compound; symmetry; system; functional; remark; result
CoAl3(2 0 1) surface; Pnma; no spin; r²SCAN; -; work function Φ 4.42 eV
CoNi2B3; Cmcm; (131) surface; r²SCAN; on (131), N next to B, H to Ni; "r2SCAN E_act for surface dissociation of NH3 (gas-phase initial state) 0.15 eV; DFT-r2SCAN reaction barrier for NH3 dissociation from the adsorbed molecular precursor 1.21 eV; r2SCAN transition-state energy for NH3 dissociation 0.15 eV"
CuGa3As2Te2; P-4m2; -; r2SCAN+rVV10; -; calculated energy gap 0.40 eV
chrysoberyl-type BeCr2O4; -; -; r2SCAN+U; -; average volume per atom 9.1 Å3/atom
Ti2TaN3(0 0 1) surface; Immm; -; r²SCAN; -; surface energy γ 1.45 J/m^2
GaTiV2N2; P3m1; -; r²SCAN; -; average volume per atom 11.0 Å3/atom
MnPdTe(3 3 1) surface; F-43m; -; r²SCAN; -; surface energy γ 0.75 J/m^2
La2NiRuGe2; P-4m2; (001) surface; r²SCAN; -; surface energy γ 0.43 J/m^2
Ga4SnSb2Te; I-42m; -; r2SCAN+rVV10; -; net magnetic moment μ 0.00 Bohr magnetons per atom
orthorhombic BeSiN2; Pna2_1; neutral v_N; r²SCAN; -; total magnetic moment difference (cell with one vacancy minus perfect cell) 1 Bohr magnetons
ErPt; Pnma; -; r²SCAN; -; average volume per atom 21.2 Å3/atom
InTa3S6; R32; -; r2SCAN+rVV10; -; bulk modulus B0 38 GPa
Ac2ScAlO6; R-3; -; r2SCAN with spin-orbit coupling; -; "Rashba contribution to the spin texture at the conduction band edge (r2SCAN) 0.00 %; valley splitting at the valence band maximum (r2SCAN) 0.000 meV"
InAl3Sb4; Pmc2_1; -; r²SCAN; -; ΔHf -0.25 eV/atom
Ta2SiC(10-10) surface; P6_3/mmc; -; r²SCAN; -; work function Φ 4.02 eV
Ca3TeO6; R-3; -; r²SCAN; -; average volume per atom 14.1 Å3/atom
Li3AgAu2Ga6O12(2-1-13) surface; P-31m; -; r²SCAN; may be polar; surface energy γ 1.12 J/m^2
InAl3O6; Pna2_1; -; r²SCAN; -; bulk modulus B0 170 GPa
Y2Hf2O7; Ama2; -; HSE; -; calculated energy gap 5.55 eV
Cu2TaNiTe4; Fmm2; -; r2SCAN+rVV10; -; average volume per atom 25.4 Å3/atom
ScAl9N10; P3m1; -; r²SCAN; -; "elastic shear modulus 124 GPa; Young modulus 308 GPa"
KTh2Te2Se(01-12) surface; P-3m1; -; r²SCAN; -; surface energy γ 0.47 J/m^2
CoNi2Cu4; R-3m; -; r²SCAN; -; "elastic shear modulus 73 GPa; Young modulus 194 GPa"
La3GdW6O24; P1; -; r²SCAN; -; ΔHf -2.83 eV/atom